orthorhombic B2KO6Ta in Pna21 by r2SCAN+rVV10 -> magnetic moment per atom 0.00 μB/atom